HfO2 in the polar orthorhombic Pca2_1 structure with La replacing 6.25% of the cations and O vacancies on 1.56% (compensating) and 3.12% (uncompensated) of the O sites, stress-free, one Hf30La2O61 SQS, monodomain, 1 = long axis, 3 = polarization direction with fluorite as the nonpolar reference
functional: PBEsol
remark: not checked against measurements; the gap is narrow, which makes responses unsure
d33: -3.2 pm/V
d31: -2.1 pm/V
d32: -2.0 pm/V
d15: -2.4 pm/V
d24: 8.0 pm/V
effective piezoelectric coefficient d33,f of a clamped film along c: -4.62 pm/V

Ir (111), bare, reaction MoOCl4 → MoOCl3* + Cl*, surface cell area 1.02 nm²
functional: optB88-vdW//r2SCAN+rVV10
remark: not checked against measurements; other bonds change too
reaction energy with the products still adsorbed, referenced to the separated reactants: -2.82 eV

(111) surface of silicon with one H atop every top-layer Si atom, etch step (*Si)3SiH + H2O(g) → (*Si)2SiH(OH) + *SiH (H2O breaking the Si-Si back bond), 1.15 nm² supercell
functional: transition-state theory on RPBE//r2SCAN+rVV10
remark: r2SCAN+rVV10 missed its lab check on barriers
base-10 logarithm of the forward rate per unoccupied site in s⁻¹, from the gas at 1 Torr, 25 °C: -31.9
base-10 logarithm of the forward rate per unoccupied site in s⁻¹, from the gas at 1 Torr, 250 °C: -17.1
base-10 logarithm of the forward rate per unoccupied site in s⁻¹, from the gas at 1 Torr, 600 °C: -9.1

bare wurtzite ZnO(10-10), ordered monolayer of the phosphonic acid C8H19O3P (R-PO(OH)2 → RPO3H* + H*, R = octyl, H* on a surface anion)
functional: optB88-vdW on rev-vdW-DF2 geometries
remark: not checked against measurements; a small difference, which magnifies errors; at one density or more, protons moved, so the layer isn't quite the equation's product
grafting energy per additional molecule between grafting densities of 2.39 and 2.98 nm⁻² (negative = favourable): -4.4 eV

O2-substituted 1T-SnSe2 single layer, O2 on the Se sublattice, free-standing
functional: HSE06
remark: not checked against measurements
E_form (neutral, O2(g) and Se(s) reservoirs): -1.85 eV

TaN (space group P-6m2), WC-type structure, under a constant hydrostatic tension of 2 GPa, in shear on (0001) along [1-100], other stresses relaxed, stress and strain counted from the hydrostatic state
functional: r2SCAN
strain normal to the shear plane at 1.4% shear strain: 0.0 %
strain normal to the shear plane at 3.5% shear strain: 0.1 %
strain normal to the shear plane at 7% shear strain: 0.2 %
strain normal to the shear plane at 10.5% shear strain: 0.5 %
strain normal to the shear plane at 12.2% shear strain: 0.7 %
strain normal to the shear plane at 14% shear strain: 0.9 %

indium gallium zinc oxide (space group R3m), In-site vanadium, ordered host, 1×10²⁰ defects per cm³ in charge state +2, excluding free-carrier scattering
functional: PBEsol (partly with r2SCAN force constants) + T-matrix and Boltzmann transport
remark: the same calculation in r2SCAN missed its lab check on dopants that give free carriers; the change in the bonds probably reaches beyond the atoms calculated; the real, disordered material conducts heat much less well
mean rate of pure mass-difference scattering of phonons by defects at 0.5 THz: 0.0051 ns⁻¹
mean rate of pure mass-difference scattering of phonons by defects at 1 THz: 0.076 ns⁻¹
mean rate of pure mass-difference scattering of phonons by defects at 1.5 THz: 0.41 ns⁻¹
mean rate of pure mass-difference scattering of phonons by defects at 2 THz: 0.92 ns⁻¹
mean rate of pure mass-difference scattering of phonons by defects at 3 THz: 10 ns⁻¹
mean rate of pure mass-difference scattering of phonons by defects at 4 THz: 19 ns⁻¹

RhSi (space group P213), Rh vacancy
functional: r2SCAN
defect relaxation volume (216-site supercell): -3.3 Å³
shortest vacancy–Si distance: 2.41 Å

elementary step Ta(CH3O)2* + * → Ta(CH3O)* + CH3O* on Al-terminated Al3Ta(110)
functional: harmonic transition-state theory on RPBE//rev-vdW-DF2
remark: the saddle has no imaginary mode on a rigid slab; an earlier saddle may be higher
log10 of the forward rate coefficient in s⁻¹ at 200 °C: 4.4
log10 of the forward rate coefficient in s⁻¹ at 300 °C: 5.8
log10 of the forward rate coefficient in s⁻¹ at 400 °C: 6.8
log10 kb (s⁻¹ per site, unit coverages) at 300 °C: 5.3

α-cristobalite SiO2(101) with 4.9 single Si-OH groups per nm², reaction O-H* + PO(OMe)3 → O-PO(OMe)2* + MeOH (first ligand exchange), 1.63 nm² supercell
functional: ωB97M-V//r2SCAN+rVV10
remark: r2SCAN+rVV10 missed its lab check on barriers
activation barrier from the adsorbed state: 2.01 eV
ΔETS with reactants at infinite separation as reference: 0.82 eV
energy barrier of the reverse surface reaction, from adsorbed products: 1.94 eV

Bi adatom on a freestanding 2H-WS2 monolayer
functional: r2SCAN+rVV10 with spin–orbit coupling
remark: its spin or shape changed in this method; such values missed their lab check
ε(+/0) − Ev: 0.24 eV
Ec − ε(+/0): 1.47 eV
position of the +1/0 defect transition level relative to E_vac: -5.48 eV

gas-phase reaction VF4 + H2O → VF3(OH) + HF
functional: transition-state theory on ωB97M(2)//PBE0-D3(BJ)
remark: not checked against measurements; the barrier from the reactants' complex may be much higher
base-10 logarithm of the per-molecule reaction rate in s⁻¹ at 200 °C and p(co-reactant) = 100 Pa: -0.4
base-10 logarithm of the per-molecule reaction rate in s⁻¹ at 300 °C and p(co-reactant) = 100 Pa: 0.2
base-10 logarithm of the per-molecule reaction rate in s⁻¹ at 400 °C and p(co-reactant) = 100 Pa: 0.5

gaseous LaCl2Br, name: bromodichlorolanthanum
functional: ωB97M-V without VV10//ωB97X-D3(BJ)
electric dipole moment: 1.54 D

Ce-doped polar orthorhombic ZrO2 (Pca2₁) with Ce on 6.25% of cation sites, epitaxially strained to the (001) plane of the polar phase at -1% biaxial strain, in its own lowest-energy orientation, single Zr30Ce2O64 SQS
functional: PBEsol
remark: not checked against measurements
smallest of the three pseudocubic lattice parameters: 5.026 Å
middle pseudocubic lattice parameter: 5.134 Å
largest pseudocubic lattice parameter: 5.221 Å

rearranged bare (0001) surface of β-Si3N4 after fluorine replaces 4.0 nitrogen atoms per square nanometer in a ratio of 3 F to one N, reaction N(surface) + 3 HF(g) → 3 F(surface) + NH3(g), 1.50 nm² supercell
functional: rev-vdW-DF2//r2SCAN+rVV10
remark: not checked against measurements; a rebuilt layer, which a real surface needn't reach; its edge-sharing tetrahedra may be unusually reactive
mean ΔE_rxn from zero up to this coverage: -6.07 eV
mean energy change of the reaction on going from 2.7 nm⁻² to this coverage: -4.45 eV

bond scission of adsorbed BF3 that gives BF2* and F* on molybdenum (321)
functional: optB88-vdW//rev-vdW-DF2
remark: not checked against measurements
reaction energy relative to isolated adsorbed species, without coadsorbate interactions: -0.56 eV